{"formula": "Sc3AlGaN5", "sg": "Imm2", "xc": "PET-OMat-S (machine-learned potential)", "energy of formation [eV per atom]": -1.39}
{"formula": "In4TeSeS2", "sg": "Cm", "case": "2D sheet, 3 layers", "xc": "HSE06@PBE", "remark": "doubtful", "electron affinity [eV]": 4.15}
{"formula": "Cd2SeTe", "sg": "Pmn21", "xc": "PBE0@PBE", "calculated band gap [eV]": 1.75}
{"formula": "LiF", "xc": "GGA-PBEsol", "lattice constant a [Å]": 4.003, "measured": "a = 4.026 Å (cubic, 298 K, asymmetric X-ray film method)"}
{"formula": "β1-NiZn", "sg": "P4/mmm", "case": "(110) surface plane, 9.4 Å film", "xc": "GGA-PBEsol", "mean distance to the nearest neighbour [Å]": 2.451, "distance between the film's outermost nuclei [Å]": 7.711, "shortest distance between two atoms [Å]": 2.404}
{"formula": "ZrTi2PdSi4", "sg": "Pm", "case": "Au_Pd center, 1 in 4", "xc": "PET-OMat-S (machine-learned potential)", "substitution energy [eV]": 1.34}
{"formula": "vacancy-ordered double perovskite Cs2SnI6", "xc": "PBE0@PBE", "calculated band gap [eV]": 1.70}
{"formula": "Hf3ZrN4", "sg": "Pm-3m", "xc": "r²SCAN", "bulk modulus [GPa]": 285}
{"formula": "Li3Mg2", "sg": "P-1", "case": "neutral Li-on-Mg antisite, 35-atom cell", "xc": "GGA-PBEsol", "density of states within about 0.4 eV of the Fermi level [states/eV per atom]": 0.454}
{"formula": "Si5C4Ge", "sg": "Cm", "case": "neutral V_C center (site 2 of 2), 30-atom cell, from the pure elements", "xc": "GGA-PBEsol", "remark": "doubtful: it includes the strain energy of another functional's geometry", "defect formation energy [eV]": 3.17}
{"formula": "SnGeSi6O16", "sg": "C2", "xc": "GGA-PBEsol", "energy of mixing from GeSi3O8 and SnSi3O8 in the C2 structure [meV/atom]": 0.614}
{"formula": "WRuO4", "sg": "Cmmm", "case": "(010) surface, 6.8 Å film", "xc": "vdW-DF-C09", "density of states within about 0.2 eV of the Fermi level [states/eV per atom]": 0.546}
{"formula": "Janus SnSSe", "case": "2D sheet, 3 layers", "xc": "PBE+D3(BJ)", "mean distance to the nearest neighbour [Å]": 2.639, "height between the outermost atoms [Å]": 14.92, "mean spacing of the layers [Å]": 5.921}
{"formula": "BaFe2PAs", "sg": "I4mm", "case": "(100) surface plane, 7.7 Å film", "xc": "GGA-PBEsol", "remark": "doubtful", "surface energy [J/m²]": 1.59}
{"formula": "InBPAs", "sg": "P3m1", "case": "(11-20) surface plane, 3.7 Å film", "xc": "GGA-PBEsol", "electron affinity [eV]": 4.38}
{"formula": "SiGe", "sg": "R-3m", "case": "(11-20) surface, 5.9 Å film, hydrogen-capped", "xc": "GGA-PBEsol", "ionization potential [eV]": 4.69}
{"formula": "FeRh2Ni", "sg": "P-6m2", "xc": "PET-OMat-S (machine-learned potential)", "volume [Å³ per atom]": 12.5}
{"formula": "NiAs-type NiBi", "case": "Pb_Bi center, 1 in 16", "xc": "GGA-PBEsol", "substitution energy [eV]": 0.20}
{"formula": "fluorite-type PtAl2", "case": "Pb_Al center, 1 in 16", "xc": "DFT-LDA", "density of states within about 0.4 eV of the Fermi level [states/eV per atom]": 0.388}
{"formula": "Cu", "case": "neutral H_i center, 27-atom cell, from the pure elements", "xc": "PET-OMat-S (machine-learned potential)", "defect formation energy [eV]": 0.40}
{"formula": "orthorhombic CoTe2", "case": "(010) surface plane, 6.3 Å film", "xc": "GGA-PBEsol", "remark": "doubtful: it includes the strain energy of another functional's geometry", "surface energy [J/m²]": 0.67}
{"formula": "YAg2", "sg": "I4/mmm", "case": "(100) surface plane, 7.3 Å film", "xc": "DFT-LDA", "mean distance to the nearest neighbour [Å]": 2.857, "distance between the film's outermost nuclei [Å]": 5.472, "shortest distance between two atoms [Å]": 2.829}
{"formula": "Ga5As2Sb3", "sg": "R3m", "case": "(11-20) surface plane, 4.3 Å film", "xc": "GGA-PBEsol", "electron affinity [eV]": 3.74}
{"formula": "GeSb2S2Te2", "sg": "R3m", "xc": "r2SCAN+rVV10", "remark": "doubtful: it includes the strain energy of another functional's geometry", "energy of formation [eV per atom]": -0.14}
{"formula": "thorite (ThSiO4)", "xc": "r²SCAN", "static permittivity": 12.5}
{"formula": "GaAlP2", "sg": "P3m1", "case": "(11-20) surface, 7.7 Å film", "xc": "r²SCAN", "surface energy [J/m²]": 0.87}
{"formula": "Si5C3Ge2", "sg": "C2", "case": "(100) surface plane, 3.8 Å film", "xc": "RPBE", "calculated band gap [eV]": 0.00}
{"formula": "Be2CdZnTe4", "sg": "Cm", "xc": "HSE", "calculated band gap [eV]": 2.69}
{"formula": "Zn5S3Se2", "sg": "I-4m2", "case": "Al_Zn center (next to 4 S), 1 in 25", "xc": "r²SCAN", "lattice constant a [Å]": 3.904, "lattice constant c [Å]": 27.56, "mean distance from the doped site to its 4 nearest neighbours [Å]": 2.292, "change in volume per atom [%]": 1.022}
{"formula": "In5As2Sb3", "sg": "I-4m2", "case": "(100) surface plane, 9.2 Å film", "xc": "PET-OMAD-S (machine-learned potential)", "surface energy [J/m²]": 0.44}
{"formula": "GeSi2N4", "sg": "R3m", "case": "neutral V_Si center (4-fold site), 28-atom cell, from the pure elements", "xc": "GGA-PBE", "defect formation energy [eV]": 9.31}
{"formula": "NiAs-type TiAs", "sg": "P63/mmc", "case": "(11-20) surface plane, 5.4 Å film", "xc": "GGA-PBE", "work function [eV]": 4.18}